Relaxed structures from a DFT study of Sn on Si's site next to interstitial Cl in Si (Fd-3m)

They can include metastable forms and reference structures, such as a clean host or a free molecule. Learned potentials proposed many of the starting structures, and made any amorphous part.

A periodic cell (ClSi215Sn, net moment 1 μB), relaxed in HSE06:
217
Lattice="16.3327 0 0 0 0 16.3327 0 -16.3327 0" pbc="T T T"
Si 11.568 -15.654 0.684
Si 0.683 -15.648 0.68
Si 6.149 -15.644 0.669
Si 3.411 -12.915 0.665
Si 8.851 -12.928 0.678
Si 14.285 -12.934 0.679
Si 0.676 -10.169 0.661
Si 6.125 -10.203 0.68
Si 11.565 -10.212 0.682
Si 3.398 -7.475 0.686
Si 8.842 -7.487 0.684
Si 14.283 -7.496 0.696
Si 0.678 -4.762 0.691
Si 6.113 -4.765 0.685
Si 11.564 -4.77 0.691
Si 3.406 -2.039 0.683
Si 8.85 -2.048 0.68
Si 14.29 -2.044 0.691
Si 4.786 -14.274 2.012
Si 10.213 -14.286 2.04
Si 15.651 -14.287 2.034
Si 7.491 -11.563 2.037
Si 12.929 -11.571 2.04
Si 2.054 -11.511 1.984
Si 4.767 -8.835 2.038
Si 10.207 -8.847 2.041
Si 15.651 -8.842 2.047
Si 7.482 -6.121 2.04
Si 12.928 -6.126 2.05
Si 4.759 -3.402 2.045
Si 10.208 -3.405 2.047
Si 2.05 -0.671 2.038
Si 7.519 -0.671 2.011
Si 12.93 -0.679 2.045
Si 2.042 -6.115 2.053
Si 15.655 -3.398 2.054
Si 0.671 -12.838 3.306
Si 6.186 -2.046 3.338
Si 14.297 -15.656 3.406
Si 3.43 -15.629 3.366
Si 8.851 -15.648 3.393
Si 6.132 -12.922 3.398
Si 11.573 -12.93 3.402
Si 3.406 -10.194 3.394
Si 8.848 -10.205 3.402
Si 14.284 -10.2 3.395
Si 0.678 -7.483 3.404
Si 6.122 -7.476 3.403
Si 11.565 -7.486 3.405
Si 8.845 -4.767 3.402
Si 14.291 -4.763 3.409
Si 3.39 -4.748 3.424
Si 0.689 -2.028 3.406
Si 11.571 -2.044 3.406
Si 2.091 -14.136 4.604
Si 15.654 -11.547 4.741
Si 4.871 -0.652 4.657
Si 7.5 -14.28 4.756
Si 12.936 -14.292 4.761
Si 10.213 -11.567 4.759
Si 4.778 -11.547 4.753
Si 2.043 -8.843 4.76
Si 7.488 -8.837 4.757
Si 12.925 -8.849 4.759
Si 4.76 -6.115 4.767
Si 10.202 -6.125 4.76
Si 15.649 -6.128 4.765
Si 2.041 -3.373 4.792
Si 7.491 -3.401 4.756
Si 12.934 -3.403 4.772
Si 10.199 -0.682 4.751
Si 15.673 -0.663 4.772
Si 0.724 -15.436 5.915
Si 3.567 -2.021 5.993
Si 11.555 -15.656 6.104
Si 6.143 -15.641 6.113
Si 3.418 -12.904 6.107
Si 8.856 -12.925 6.12
Si 14.3 -12.911 6.101
Si 0.68 -10.202 6.118
Si 6.135 -10.196 6.119
Si 11.567 -10.21 6.122
Si 3.406 -7.488 6.122
Si 8.846 -7.486 6.123
Si 14.281 -7.496 6.126
Si 0.671 -4.78 6.142
Si 6.127 -4.758 6.122
Si 11.558 -4.77 6.126
Si 8.848 -2.043 6.121
Si 14.301 -2.06 6.151
Si 2.586 -0.127 6.963
Si 15.69 -14.255 7.432
Si 10.21 -14.293 7.482
Si 4.803 -14.249 7.469
Si 2.049 -11.558 7.475
Si 7.496 -11.561 7.475
Si 12.931 -11.569 7.478
Si 10.175 -8.88 7.479
Si 15.645 -8.853 7.484
Si 4.767 -8.846 7.483
Si 12.827 -6.224 7.477
Si 2.036 -6.143 7.488
Si 7.486 -6.125 7.481
Si 15.439 -3.662 7.511
Si 4.778 -3.385 7.479
Si 10.201 -3.408 7.487
Cl 0.888 -1.45 7.528
Si 7.494 -0.675 7.478
Si 12.898 -0.695 7.459
Si 14.232 -15.582 8.723
Si 8.849 -15.651 8.845
Si 0.685 -12.913 8.841
Si 6.152 -12.902 8.843
Si 11.559 -12.919 8.842
Si 3.406 -10.204 8.845
Si 8.833 -10.22 8.847
Si 14.285 -10.212 8.847
Si 6.135 -7.495 8.843
Si 3.434 -4.797 8.822
Si 8.84 -4.769 8.849
Si 6.139 -2.037 8.845
Si 3.482 -15.565 8.895
Si 0.673 -7.499 8.852
Si 11.503 -7.55 8.86
Si 14.122 -4.934 8.902
Si 11.557 -2.049 8.855
Si 0.32 -2.634 9.223
Si 7.485 -14.291 10.202
Si 12.927 -14.279 10.186
Si 2.065 -14.242 10.216
Si 4.776 -11.556 10.204
Si 10.197 -11.571 10.205
Si 15.652 -11.565 10.208
Si 2.042 -8.852 10.21
Si 7.482 -8.857 10.206
Si 12.915 -8.866 10.212
Si 10.17 -6.155 10.215
Si 15.628 -6.17 10.227
Si 4.782 -6.138 10.203
Si 12.85 -3.461 10.236
Si 7.487 -3.404 10.211
Si 4.774 -0.687 10.208
Si 10.2 -0.683 10.211
Si 2.125 -3.544 10.301
Sn 15.534 -0.678 10.365
Si 6.127 -15.653 11.57
Si 11.574 -15.659 11.559
Si 3.423 -12.903 11.576
Si 8.845 -12.936 11.566
Si 14.297 -12.936 11.562
Si 0.68 -10.209 11.574
Si 6.125 -10.205 11.569
Si 11.56 -10.223 11.575
Si 3.401 -7.486 11.565
Si 8.824 -7.504 11.579
Si 14.272 -7.518 11.592
Si 0.656 -4.827 11.621
Si 6.124 -4.765 11.569
Si 11.51 -4.806 11.595
Si 3.404 -2.034 11.58
Si 8.843 -2.045 11.576
Si 0.794 -15.557 11.68
Si 14.096 -2.184 11.759
Si 4.768 -14.29 12.929
Si 10.213 -14.295 12.919
Si 2.043 -11.561 12.937
Si 7.488 -11.569 12.924
Si 12.928 -11.582 12.929
Si 10.203 -8.855 12.933
Si 15.646 -8.865 12.945
Si 4.763 -8.844 12.927
Si 7.474 -6.131 12.937
Si 12.918 -6.138 12.943
Si 4.765 -3.404 12.933
Si 7.486 -0.68 12.933
Si 15.654 -14.264 12.963
Si 2.039 -6.159 12.961
Si 10.182 -3.411 12.952
Si 15.636 -3.448 12.987
Si 2.073 -0.683 12.978
Si 12.844 -0.687 13.011
Si 8.853 -15.653 14.286
Si 14.288 -15.661 14.296
Si 3.431 -15.65 14.318
Si 0.68 -12.907 14.315
Si 6.13 -12.925 14.284
Si 11.567 -12.939 14.289
Si 3.402 -10.197 14.291
Si 8.843 -10.212 14.293
Si 14.283 -10.222 14.298
Si 0.669 -7.499 14.307
Si 6.115 -7.487 14.295
Si 11.559 -7.496 14.301
Si 3.395 -4.763 14.293
Si 8.828 -4.774 14.306
Si 14.279 -4.801 14.333
Si 11.515 -2.053 14.347
Si 0.672 -2.044 14.303
Si 6.127 -2.043 14.295
Si 7.498 -14.283 15.638
Si 4.771 -11.56 15.64
Si 10.209 -11.571 15.649
Si 2.046 -8.832 15.649
Si 2.046 -14.286 15.654
Si 12.927 -14.294 15.651
Si 15.649 -11.558 15.67
Si 12.926 -8.853 15.657
Si 7.484 -8.846 15.651
Si 4.759 -6.123 15.653
Si 10.203 -6.128 15.659
Si 15.649 -6.144 15.682
Si 2.04 -3.403 15.659
Si 7.477 -3.405 15.662
Si 12.922 -3.408 15.67
Si 4.783 -0.681 15.668
Si 10.185 -0.677 15.677
Si 15.648 -0.681 15.663

A periodic cell (ClSi215Sn, charge +1), relaxed in HSE06:
217
Lattice="16.3327 0 0 0 0 16.3327 0 -16.3327 0" pbc="T T T"
Si 0.679 -15.65 0.686
Si 6.119 -15.652 0.689
Si 11.558 -15.647 0.69
Si 3.4 -12.934 0.679
Si 8.843 -12.927 0.687
Si 14.287 -12.923 0.695
Si 0.683 -10.224 0.666
Si 6.127 -10.212 0.678
Si 11.568 -10.203 0.684
Si 3.415 -7.506 0.657
Si 8.851 -7.487 0.676
Si 14.29 -7.484 0.681
Si 0.684 -4.77 0.675
Si 6.142 -4.775 0.66
Si 11.568 -4.766 0.679
Si 3.412 -2.045 0.679
Si 8.852 -2.048 0.68
Si 14.287 -2.042 0.685
Si 4.752 -14.295 2.048
Si 15.648 -14.292 2.047
Si 2.04 -11.572 2.033
Si 7.482 -11.57 2.044
Si 12.925 -11.565 2.049
Si 4.768 -8.855 2.037
Si 15.645 -8.884 2.007
Si 10.207 -8.845 2.042
Si 2.051 -6.158 2.002
Si 7.494 -6.128 2.037
Si 12.927 -6.124 2.037
Si 4.79 -3.412 2.014
Si 10.215 -3.404 2.043
Si 15.656 -3.408 2.036
Si 2.046 -0.684 2.035
Si 7.517 -0.676 2.016
Si 12.918 -0.681 2.035
Si 10.205 -14.285 2.05
Si 0.697 -7.554 3.333
Si 3.434 -4.811 3.338
Si 6.188 -2.054 3.343
Si 3.393 -15.659 3.409
Si 8.853 -15.653 3.406
Si 14.272 -15.656 3.391
Si 0.677 -12.921 3.395
Si 6.122 -12.938 3.401
Si 11.568 -12.928 3.408
Si 3.41 -10.224 3.394
Si 8.849 -10.211 3.4
Si 14.289 -10.211 3.404
Si 6.137 -7.498 3.392
Si 11.572 -7.485 3.399
Si 8.86 -4.771 3.397
Si 14.294 -4.77 3.392
Si 0.691 -2.049 3.391
Si 11.574 -2.044 3.406
Si 2.048 -8.868 4.747
Si 15.645 -6.229 4.655
Si 4.78 -6.14 4.75
Si 2.075 -3.465 4.675
Si 4.854 -0.686 4.669
Si 15.628 -0.696 4.732
Si 2.02 -14.281 4.764
Si 7.485 -14.294 4.762
Si 12.928 -14.291 4.769
Si 4.763 -11.583 4.763
Si 10.206 -11.57 4.763
Si 15.647 -11.573 4.769
Si 7.492 -8.854 4.76
Si 12.926 -8.849 4.76
Si 10.217 -6.127 4.762
Si 7.506 -3.408 4.755
Si 12.939 -3.405 4.768
Si 10.216 -0.68 4.768
Si 0.746 -4.944 5.945
Si 3.611 -2.195 5.913
Si 6.131 -15.661 6.121
Si 11.576 -15.652 6.134
Si 0.56 -15.59 6.073
Si 3.396 -12.937 6.132
Si 8.846 -12.932 6.119
Si 14.267 -12.914 6.137
Si 0.681 -10.212 6.119
Si 6.133 -10.223 6.116
Si 11.562 -10.201 6.118
Si 3.43 -7.521 6.102
Si 8.864 -7.497 6.116
Si 14.294 -7.495 6.115
Si 6.173 -4.805 6.11
Si 11.575 -4.764 6.125
Si 14.321 -2.062 6.134
Si 8.857 -2.044 6.123
Si 15.686 -3.678 7.265
Sn 2.222 -0.692 7.353
Si 4.797 -14.264 7.489
Si 10.2 -14.286 7.487
Si 15.602 -14.257 7.534
Si 2.044 -11.563 7.485
Si 7.504 -11.558 7.483
Si 12.909 -11.547 7.49
Si 4.781 -8.866 7.479
Si 15.652 -8.853 7.479
Si 10.215 -8.842 7.485
Si 2.065 -6.177 7.457
Si 7.519 -6.146 7.482
Si 12.933 -6.129 7.483
Si 4.829 -3.451 7.466
Si 10.218 -3.4 7.487
Si 7.497 -0.681 7.481
Si 12.939 -0.665 7.517
Si 1.079 -2.655 8.476
Si 6.149 -12.907 8.847
Si 11.468 -12.833 8.839
Si 3.409 -10.208 8.846
Si 8.826 -10.168 8.842
Si 14.283 -10.199 8.847
Si 0.687 -7.5 8.838
Si 6.14 -7.497 8.833
Si 11.572 -7.483 8.844
Si 3.456 -4.826 8.815
Si 8.857 -4.762 8.845
Si 14.313 -4.782 8.838
Si 6.138 -2.045 8.837
Si 8.844 -15.646 8.85
Si 14.075 -15.427 8.921
Si 0.674 -12.905 8.851
Si 11.566 -2.026 8.854
Si 3.514 -15.563 8.961
Cl 15.726 -1.407 8.965
Si 7.487 -14.284 10.213
Si 2.047 -14.237 10.223
Si 4.772 -11.561 10.207
Si 15.642 -11.553 10.216
Si 10.147 -11.507 10.224
Si 2.045 -8.851 10.207
Si 7.483 -8.829 10.212
Si 12.925 -8.841 10.211
Si 4.793 -6.158 10.204
Si 10.224 -6.111 10.206
Si 15.655 -6.147 10.203
Si 7.492 -3.403 10.205
Si 12.961 -3.364 10.198
Si 4.817 -0.682 10.24
Si 10.2 -0.67 10.217
Si 12.756 -14.123 10.274
Si 2.134 -3.547 10.298
Si 15.225 -0.213 10.665
Si 6.154 -15.649 11.599
Si 11.514 -15.623 11.603
Si 3.413 -12.903 11.589
Si 8.827 -12.911 11.579
Si 14.265 -12.884 11.591
Si 0.679 -10.201 11.574
Si 6.124 -10.195 11.569
Si 11.556 -10.189 11.574
Si 3.398 -7.485 11.567
Si 8.854 -7.47 11.565
Si 14.289 -7.489 11.573
Si 0.653 -4.803 11.603
Si 6.126 -4.762 11.561
Si 11.596 -4.745 11.557
Si 3.416 -2.029 11.57
Si 8.847 -2.039 11.573
Si 0.728 -15.554 11.659
Si 14.17 -2.008 11.728
Si 4.766 -14.289 12.935
Si 2.038 -11.556 12.939
Si 7.471 -11.556 12.939
Si 4.76 -8.843 12.928
Si 10.202 -8.831 12.935
Si 15.65 -8.845 12.936
Si 7.486 -6.121 12.924
Si 12.934 -6.117 12.927
Si 4.767 -3.404 12.932
Si 10.214 -3.4 12.923
Si 2.041 -0.692 12.948
Si 10.169 -14.267 12.961
Si 15.622 -14.237 12.981
Si 12.911 -11.537 12.955
Si 2.038 -6.14 12.952
Si 15.653 -3.382 12.95
Si 7.501 -0.68 12.951
Si 12.824 -0.641 13.036
Si 3.407 -15.651 14.295
Si 8.831 -15.643 14.32
Si 14.273 -15.636 14.325
Si 0.678 -12.902 14.317
Si 6.118 -12.923 14.298
Si 11.558 -12.917 14.304
Si 3.404 -10.205 14.292
Si 8.844 -10.201 14.293
Si 14.285 -10.191 14.305
Si 0.677 -7.496 14.303
Si 6.13 -7.487 14.281
Si 11.568 -7.474 14.29
Si 3.404 -4.765 14.291
Si 8.852 -4.764 14.278
Si 14.287 -4.759 14.294
Si 0.68 -2.038 14.314
Si 6.129 -2.042 14.294
Si 11.51 -2.044 14.346
Si 2.041 -8.859 15.649
Si 4.772 -6.131 15.64
Si 10.206 -6.12 15.649
Si 7.498 -3.405 15.642
Si 2.036 -14.293 15.653
Si 7.47 -14.281 15.667
Si 12.915 -14.272 15.675
Si 4.758 -11.567 15.655
Si 10.2 -11.559 15.662
Si 15.639 -11.563 15.66
Si 7.484 -8.845 15.652
Si 12.923 -8.833 15.657
Si 15.65 -6.124 15.652
Si 2.049 -3.406 15.657
Si 12.924 -3.399 15.658
Si 4.768 -0.681 15.653
Si 10.182 -0.668 15.682
Si 15.645 -0.674 15.664

A periodic cell (ClSi215Sn, charge +1), relaxed in HSE06:
217
Lattice="16.3327 0 0 0 0 16.3327 0 -16.3327 0" pbc="T T T"
Si 11.573 -15.654 0.684
Si 0.685 -15.646 0.675
Si 6.154 -15.643 0.663
Si 3.413 -12.911 0.658
Si 8.855 -12.927 0.675
Si 14.286 -12.932 0.677
Si 0.677 -10.168 0.657
Si 6.127 -10.201 0.676
Si 11.567 -10.212 0.68
Si 3.399 -7.47 0.685
Si 8.843 -7.487 0.682
Si 14.283 -7.498 0.695
Si 0.679 -4.762 0.689
Si 6.113 -4.764 0.684
Si 11.565 -4.771 0.691
Si 3.407 -2.039 0.678
Si 8.847 -2.049 0.684
Si 14.29 -2.044 0.689
Si 4.796 -14.267 2.001
Si 10.218 -14.285 2.037
Si 15.654 -14.286 2.031
Si 7.496 -11.559 2.031
Si 12.931 -11.57 2.038
Si 2.059 -11.507 1.979
Si 4.77 -8.831 2.033
Si 10.209 -8.846 2.039
Si 15.652 -8.842 2.046
Si 7.483 -6.12 2.038
Si 12.929 -6.127 2.049
Si 4.757 -3.401 2.045
Si 10.21 -3.405 2.046
Si 15.655 -3.4 2.05
Si 2.051 -0.67 2.031
Si 7.516 -0.668 2.014
Si 12.935 -0.681 2.047
Si 2.041 -6.112 2.055
Si 3.437 -15.623 3.346
Si 0.674 -12.833 3.3
Si 6.181 -2.044 3.341
Si 14.301 -15.652 3.407
Si 8.857 -15.648 3.39
Si 6.138 -12.918 3.39
Si 11.575 -12.929 3.4
Si 3.409 -10.189 3.388
Si 8.852 -10.203 3.4
Si 14.285 -10.201 3.393
Si 0.679 -7.483 3.403
Si 6.124 -7.475 3.4
Si 11.566 -7.486 3.404
Si 8.846 -4.766 3.399
Si 14.293 -4.764 3.407
Si 3.391 -4.745 3.428
Si 0.689 -2.026 3.397
Si 11.574 -2.044 3.405
Si 2.108 -14.123 4.587
Si 7.509 -14.273 4.747
Si 4.789 -11.537 4.743
Si 15.657 -11.547 4.74
Si 10.203 -0.681 4.749
Si 4.87 -0.641 4.655
Si 12.936 -14.292 4.76
Si 10.216 -11.566 4.756
Si 2.045 -8.841 4.757
Si 7.492 -8.833 4.754
Si 12.927 -8.849 4.757
Si 4.761 -6.117 4.766
Si 10.204 -6.124 4.758
Si 15.65 -6.129 4.764
Si 2.032 -3.364 4.793
Si 7.492 -3.399 4.756
Si 12.935 -3.405 4.771
Si 15.684 -0.665 4.77
Si 0.755 -15.427 5.906
Si 3.562 -2.008 6.001
Si 11.558 -15.656 6.103
Si 6.16 -15.636 6.104
Si 3.426 -12.885 6.097
Si 8.862 -12.924 6.118
Si 14.304 -12.915 6.098
Si 0.682 -10.199 6.115
Si 6.14 -10.191 6.116
Si 11.572 -10.212 6.121
Si 3.408 -7.49 6.12
Si 8.848 -7.484 6.122
Si 14.282 -7.496 6.125
Si 0.672 -4.782 6.145
Si 6.129 -4.759 6.118
Si 11.559 -4.77 6.125
Si 8.852 -2.043 6.119
Si 14.301 -2.062 6.152
Si 2.499 -0.213 7.056
Si 15.701 -14.257 7.434
Si 10.214 -14.293 7.48
Si 4.816 -14.237 7.453
Si 2.05 -11.554 7.473
Si 7.495 -11.563 7.47
Si 12.936 -11.573 7.478
Si 10.174 -8.884 7.477
Si 15.646 -8.853 7.483
Si 4.77 -8.845 7.481
Si 12.823 -6.23 7.477
Si 2.038 -6.147 7.487
Si 7.486 -6.124 7.481
Si 15.432 -3.678 7.517
Si 4.785 -3.383 7.484
Si 10.203 -3.408 7.487
Si 7.499 -0.675 7.477
Si 12.899 -0.696 7.459
Cl 0.799 -1.407 7.557
Si 14.241 -15.591 8.724
Si 8.853 -15.65 8.843
Si 0.686 -12.905 8.838
Si 6.152 -12.902 8.842
Si 11.563 -12.922 8.841
Si 3.408 -10.201 8.843
Si 8.833 -10.224 8.847
Si 14.286 -10.212 8.845
Si 6.138 -7.496 8.841
Si 3.438 -4.803 8.817
Si 8.843 -4.77 8.848
Si 6.148 -2.038 8.844
Si 3.494 -15.554 8.892
Si 11.5 -7.554 8.861
Si 0.672 -7.5 8.851
Si 14.112 -4.945 8.91
Si 11.558 -2.05 8.855
Si 0.31 -2.655 9.244
Si 7.487 -14.293 10.2
Si 12.932 -14.282 10.184
Si 2.058 -14.237 10.211
Si 4.774 -11.556 10.202
Si 10.2 -11.573 10.204
Si 15.652 -11.563 10.209
Si 2.042 -8.851 10.209
Si 7.483 -8.859 10.205
Si 12.915 -8.868 10.212
Si 10.169 -6.158 10.215
Si 15.625 -6.177 10.229
Si 4.786 -6.14 10.202
Si 12.842 -3.465 10.24
Si 7.492 -3.406 10.213
Si 4.782 -0.692 10.205
Si 10.202 -0.684 10.21
Si 2.133 -3.547 10.298
Sn 15.52 -0.692 10.386
Si 6.13 -15.651 11.571
Si 11.576 -15.66 11.557
Si 3.424 -12.904 11.577
Si 8.846 -12.935 11.564
Si 14.299 -12.938 11.56
Si 0.681 -10.208 11.573
Si 6.126 -10.205 11.568
Si 11.561 -10.225 11.574
Si 3.402 -7.485 11.563
Si 8.824 -7.506 11.58
Si 14.27 -7.522 11.594
Si 0.649 -4.827 11.62
Si 6.126 -4.766 11.569
Si 11.505 -4.811 11.598
Si 3.405 -2.03 11.58
Si 8.846 -2.045 11.576
Si 0.796 -15.563 11.678
Si 14.08 -2.195 11.775
Si 4.769 -14.289 12.93
Si 10.215 -14.295 12.916
Si 2.042 -11.561 12.936
Si 7.49 -11.568 12.922
Si 12.93 -11.584 12.927
Si 10.204 -8.856 12.932
Si 15.646 -8.866 12.945
Si 4.763 -8.844 12.924
Si 7.475 -6.132 12.936
Si 12.917 -6.14 12.944
Si 4.767 -3.404 12.931
Si 7.488 -0.682 12.932
Si 15.656 -14.265 12.961
Si 2.038 -6.158 12.957
Si 15.633 -3.451 12.993
Si 10.181 -3.413 12.954
Si 2.074 -0.683 12.981
Si 12.837 -0.686 13.018
Si 8.856 -15.653 14.283
Si 14.289 -15.662 14.295
Si 3.433 -15.649 14.318
Si 0.681 -12.908 14.313
Si 6.133 -12.924 14.282
Si 11.568 -12.938 14.286
Si 3.403 -10.196 14.288
Si 8.845 -10.212 14.291
Si 14.283 -10.223 14.297
Si 0.668 -7.497 14.304
Si 6.116 -7.487 14.294
Si 11.559 -7.498 14.301
Si 3.395 -4.762 14.29
Si 8.828 -4.775 14.306
Si 14.277 -4.805 14.337
Si 0.671 -2.045 14.302
Si 6.128 -2.043 14.293
Si 11.51 -2.055 14.352
Si 7.502 -14.281 15.634
Si 12.929 -14.294 15.649
Si 4.774 -11.557 15.636
Si 10.212 -11.57 15.647
Si 2.047 -8.829 15.647
Si 7.486 -8.845 15.648
Si 2.048 -14.285 15.651
Si 15.65 -11.558 15.668
Si 12.927 -8.854 15.656
Si 4.758 -6.121 15.65
Si 10.204 -6.129 15.658
Si 15.65 -6.146 15.683
Si 2.04 -3.403 15.657
Si 7.477 -3.405 15.662
Si 12.922 -3.408 15.67
Si 4.786 -0.68 15.665
Si 10.183 -0.676 15.681
Si 15.649 -0.681 15.661
